First-principles data

1. HfTiAs (Pnma), (102) surface: DFT-r2SCAN surface energy 2.01 J/m²
2. 8H-SiC (P63mc, no. 186), (10-10)-oriented surface: r²SCAN+rVV10 surface energy 4.02 J/m²; vs experimental value: SiC (phase not stated): mean surface energy 2.8 J/m² (ceramic)
3. ScCoSi (P4/nmm), (001) surface: DFT-r2SCAN surface energy 0.96 J/m²
4. Sm2Te3 (Immm, no. 71), (010)-oriented surface: r²SCAN+rVV10 surface energy 0.46 J/m²
5. MnV2O5 (Cmcm, no. 63), (023)-oriented surface: r²SCAN+U surface energy 0.77 J/m²
6. K8Ag8Bi7InCl40 (P-1), (101) surface: DFT-r2SCAN surface energy 0.17 J/m²
7. SrAg (Pnma, no. 62), (101)-oriented surface: DFT-r2SCAN surface energy 0.48 J/m²
8. Sc4AsTe3 (Cmmm), (201) surface: r²SCAN+rVV10 surface energy 0.59 J/m²